Calculated properties

r2SCAN meta-GGA gives rhombohedral AlFeGaSc4Zn (space group R3m, no. 160) a formation energy of -0.38 eV/atom.

HSE06 hybrid DFT predicts that Y2TiPd6 (space group P6/mmm) (remark: doubtful) has a N(E) within ~0.2 eV of E_F of 0.476 states/eV per atom and a highest spin moment of any atom of 1.121 Bohr magnetons.

PET-OMat-S (machine-learned potential) predicts that orthorhombic Hf4Ru3Co intermetallic (space group Pmmm, no. 47) ((001) plane strained biaxially by -0.5%) has an E_strain of 0.834 meV per atom and a mean biaxial stress (tension positive) of -1.608 GPa.

OFR2 gives monoclinic Nb2AlGa intermetallic (space group C2/c, no. 15) (remark: doubtful: it includes the strain energy of another functional's geometry) a ΔE relative to the P2/c configuration of 1.166 meV per atom.

DFT (PBEsol) predicts that CuMoF6 (space group R-3) has a mean atomic volume of 13.1 Å^3/atom.

r2SCAN meta-GGA gives InGaAs2 (space group Pmm2) a formation energy of 0.05 eV/atom.

r2SCAN+D3(BJ)-ATM gives tetragonal La2Mg2OSb2 (space group I4/mmm, no. 139) a calculated E_g of 0.00 eV.

OFR2 gives monoclinic Ti3Al7 intermetallic (space group C2/m, no. 12) ((001) plane strained biaxially by -2.4%) a N(E) within ~0.2 eV of E_F of 0.462 states/eV per atom.

r2SCAN meta-GGA predicts that monoclinic LaWN3 (lanthanum tungsten nitride) (space group C2/m, no. 12) has a formation energy of -1.13 eV/atom.

rev-vdW-DF2 predicts that monoclinic Cl8Pd4SeTe3 (space group Cm, no. 8) has a calculated min. direct gap of 1.039 eV.

r2SCAN meta-GGA predicts that 2H-SeZn has an effective mass of electrons of 0.13 mₑ. As measured, SeZn (zincblende) has an electron mass of 0.17 m_e (density-of-states).

r2SCAN meta-GGA gives IrNiCu2 (space group C2/m) (+2% biaxial strain in the (100) plane) a longest Ni–neighbour distance in the first coordination sphere of 2.617 Å and a (100) out-of-plane strain of -1.483 %.